Compound & Theory & Result \\
\hline
Σ17(530) grain boundary in Cu (structure 2) with substitutional S at the large-volume site & PET-MAD (a learned potential) & segregation energy per defect -0.513 eV; boundary energy 1.06 J/m²; excess volume 0.828 Å \\
a Σ17(530) grain boundary in Cu with C in hole 2 and C for its roomy atom & PET-MAD (a learned potential) & segregation energy per defect -0.751 eV; boundary energy 0.26 J/m²; excess volume 0.709 Å \\
a (10-13) grain boundary in Ru with C in hole 1 & PET-MAD (a learned potential) & segregation energy per defect -0.978 eV; excess volume 0.264 Å \\